YCu2Al3 (P6/mmm), Hg substituting for Al, 1 in 18
functional: r2SCAN
cell length a: 5.322 Å
unit-cell edge length c: 4.045 Å
average distance from the dopant site to its 8 nearest neighbors: 2.675 Å
relative change in volume per atom: 0.920 %

ScTaFe4 (F-43m), point defect Hf_Ta, 1 in 4
functional: AM05
remark: doubtful: it includes the strain energy of another functional's geometry
substitution energy: -0.48 eV